With RPA, on RPBE's structures, we obtain for Sc2TiN3(001) surface in I4/mmm (sites: 1) an adsorption energy of O in the RPA of 0.05 eV. Calculations on TiPt5Si(001) surface in P4/mmm (sites: 1) with RPA, on RPBE's structures yield an adsorption energy of O in the RPA of 0.55 eV, an adsorption energy of CO in the RPA of -0.86 eV and an adsorption energy of O less that of CO in the RPA of 1.42 eV.